| Crystal | Space group | Theory | N(EF) [per eV per atom] |
|---|---|---|---|
| orthorhombic CoCuS4Ti | Imma, no. 74 | DFT (r2SCAN) | 0.034 |